DFT results

| compound | symmetry | system | functional | remark | result |
|---|---|---|---|---|---|
| Pt4BiSb3Se4 | Cm | - | LDA | doubtful: the average over energy may be far from the value at the Fermi level itself, and can even change the other way | average DOS within approximately ±0.4 eV of the Fermi level 0.420 states/eV per atom |
| cubic Co7 V1 | Fm-3m | neutral Va_{Co} (next to 10 Co and 2 V), 32-atom host supercell | r²SCAN+rVV10 | doubtful | average DOS within approximately ±0.4 eV of the Fermi level 0.798 states/eV per atom; degree of spin polarisation around EF -65.48 %; total spin moment per cell 37.22 μB; largest local spin magnetic moment μ_spin 2.066 μB |